DFT results

Q: What does GGA-PBE give for FeCrO3 (R-3)?
A: The volume per atom is 10.0 Å³/atom.

Task: estimate the r2SCAN+U+rVV10 result for TlFeF4 (#127).
Answer: volume per atom 15.0 Å³/atom

Task: estimate the r2SCAN+rVV10 result for UOCl4 (#87).
Answer: volume per atom 26.3 Å³/atom

Q: What does r2SCAN+rVV10 give for YFeBr (#164)?
A: The volume per atom is 23.6 Å³/atom.